Calculated properties

According to DD-PBE0 on HSE06 geometries, the O(N)–C(N) complex in 2H-aluminium nitride (charge +1, spin 1/2, about C1 symmetry, nucleus: Al with 3 N at 1.86 to 1.89 Å and 1 C at 2.04 Å, 2.04 Å from the atom with the most spin) has a ²⁷Al nuclear quadrupole coupling constant (NQCC) of 10.9 MHz and a spin density integrated over the atom's Voronoi cell of 0.086 electrons.